With optB88-vdW//rev-vdW-DF2, we obtain for the reaction Sc(Me-amd)3* → Sc(CH3NC(CH3)NCH2)(Me-amd)2* + H* on Al/Sc-terminated Al3Sc(111) precovered with 6.9 H per nm² (2.03 nm² cell, Me-amd: N,N'-dimethylacetamidinate) (remark: the same calculation in rev-vdW-DF2 missed its lab check on clean surfaces' barriers; the layer rearranges into a higher form than its reference, and a lower one may exist; the search may have missed a lower arrangement of the layer; it binds differently on the clean surface) a transition-state energy relative to that on the clean surface, both referenced to the gas phase of 0.80 eV.
Calculations on the reaction TiCpCl3* → TiCpCl2* + Cl* on Si-terminated C54-TiSi2(111) precovered with 17.6 Ti per nm² (periodic surface cell of 1.36 square nanometres) with rev-vdW-DF2 (remark: this method missed its lab check on clean surfaces' barriers; it binds differently on the clean surface) yield a transition-state energy relative to that on the clean surface, both referenced to the gas phase of -4.28 eV.
Calculations on the reaction AlCl3* → AlCl2* + Cl* on Al/Rh-terminated RhAl(110) precovered with 3.0 CH2CHCH2 per nm² (1.01 nm² cell) with RPBE//rev-vdW-DF2 (remark: the clean surface's value is doubtful) yield a transition-state energy relative to that on the clean surface, both referenced to the gas phase of 0.97 eV.
With RPBE//rev-vdW-DF2, we obtain for the reaction NiCp(NO)* → Ni(NO)* + (Cp)* on Al/Ni-terminated NiAl(110) precovered with 12.8 Al per nm² (periodic surface cell of 0.94 square nanometres) (remark: the surface itself rearranges; the clean surface was searched harder than the layer; it binds differently on the clean surface; the top lies below the separated reactants or products) a transition-state energy relative to that on the clean surface, both referenced to the gas phase of -3.21 eV.
With rev-vdW-DF2, we obtain for the surface reaction O2(ad) → 2 O(ad) on Ir(111) with coadsorbed acetylacetonate (acac) at 3.1 nm⁻² (1.61 nm² cell, acac: acetylacetonate) (remark: this method missed its lab check on clean surfaces' barriers; the layer has a lower arrangement that the search missed; counts from the reactant's rearranged layer; the search may have missed a lower arrangement of the layer; the clean surface's cell may differ in width) a transition-state energy relative to that on the clean surface, both referenced to the gas phase of 0.04 eV.
With rev-vdW-DF2, we obtain for the decomposition of CH3CH2I* into CH2CH2I* and H* over Ru(0001) with MeCp preadsorbed at 1.9 × 10¹⁴ cm⁻² (periodic surface cell of 1.59 square nanometres) (remark: this method missed its lab check on clean surfaces' barriers; the saddle is mainly another motion than the bond's breaking; the clean surface's cell may differ in width; the clean surface's value is doubtful; further bonds break past the saddle; the top lies below the separated reactants or products) a transition-state energy relative to that on the clean surface, both referenced to the gas phase of 0.18 eV.
Calculations on HCOOH(ad) → CHOH(ad) + O(ad) on EtCp/Mo(110) (EtCp precoverage 2.3 × 10¹⁴ cm⁻²) (periodic surface cell of 1.75 square nanometres) with r²SCAN+rVV10//rev-vdW-DF2 (remark: the same calculation in rev-vdW-DF2 missed its lab check on clean surfaces' barriers; the clean surface's cell may differ in width) yield a transition-state energy relative to that on the clean surface, both referenced to the gas phase of 0.54 eV.
With optB88-vdW//rev-vdW-DF2, we obtain for the reaction Rh(CH2CHCH2)(CO)2* → Rh(CO)2* + CH2CHCH2* on Rh(211) precovered with 7.5 CO per nm² (1.07 nm² cell) (remark: the same calculation in rev-vdW-DF2 missed its lab check on clean surfaces' barriers; the layer rearranges into a higher form than its reference, and a lower one may exist; it binds differently on the clean surface; the clean surface's value is doubtful) a transition-state energy relative to that on the clean surface, both referenced to the gas phase of 2.55 eV.
With rev-vdW-DF2, we obtain for the reaction Ta(CH3)3Cl2* → Ta(CH3)3Cl* + Cl* on Al-terminated Al3Ta(110) precovered with 7.2 CH3 per nm² (1.4 nm² cell) (remark: this method missed its lab check on clean surfaces' barriers; the layer has a lower arrangement that the search missed; only an estimate, as no saddle converged; it binds differently on the clean surface) a transition-state energy relative to that on the clean surface, both referenced to the gas phase of 1.63 eV.
With rev-vdW-DF2, we obtain for the reaction Cu(acac)2* → Cu(acac)* + acac* on Al-terminated θ-CuAl2(001) precovered with 1.6 acac per nm² (1.83 nm² cell, acac: acetylacetonate) (remark: this method missed its lab check on clean surfaces' barriers; the saddle has no imaginary mode on a rigid slab; the surface itself rearranges; the layer rearranges into a higher form than its reference, and a lower one may exist; the saddle is mainly another motion than the bond's breaking; the clean surface's value is doubtful) a transition-state energy relative to that on the clean surface, both referenced to the gas phase of 0.30 eV.
Calculations on the reaction Ni(CH2CHCH2)2* → Ni(CH2CHCH2)(CH2CCH2)* + H* on Si-terminated NiSi2(111) precovered with 5.2 CH2CHCH2 per nm² (periodic surface cell of 1.15 square nanometres) with rev-vdW-DF2 (remark: this method missed its lab check on clean surfaces' barriers; the layer has a lower arrangement that the search missed; the surface itself rearranges; the search may have missed a lower arrangement of the layer; it binds differently on the clean surface) yield a transition-state energy relative to that on the clean surface, both referenced to the gas phase of 3.43 eV.
With r²SCAN+rVV10//rev-vdW-DF2, we obtain for the SiH2Cl2* → SiHCl2* + H* reaction on Ni-precovered (22.9 Ni/nm²), Ni-terminated δ-Ni2Si(100) with axes b < a < c (periodic surface cell of 1.05 square nanometres) (remark: the same calculation in rev-vdW-DF2 missed its lab check on clean surfaces' barriers; may include the slab's own magnetism; the saddle is mainly another motion than the bond's breaking; it binds differently on the clean surface) a transition-state energy relative to that on the clean surface, both referenced to the gas phase of 1.02 eV.